Simulation summary

r2SCAN+rVV10 gives 2L-CdCl(OH) a shear stiffness of 12.3 GPa/nm and a gap between the layers' outermost nuclei of 1.96 Å.